Simulation summary

formula & system & method & remark & ⁷¹Ga NMR quadrupolar coupling parameter C_Q [MHz] & η$_Q$ \\
\hline
InGaZnO$_4$ (amorphous) & Ga atom (neighbours O at 1.83, 1.84 and 1.84 Å; H at 1.71 Å; nearest metal Ga at 3.06 Å; 1.71 Å from the defect) at an O vacancy holding two H (charge +2; as one H on metal and a hydroxyl; the missing O was bonded to 2 Ga and 1 Zn; nearest metals Ga at 1.8 Å, Ga at 1.9 Å, Zn at 2.5 Å, Zn at 3.9 Å and Ga at 3.9 Å) & LAK on r2SCAN geometries & such values missed their lab check; a learned potential made the glass & -16.9 & 0.76 \\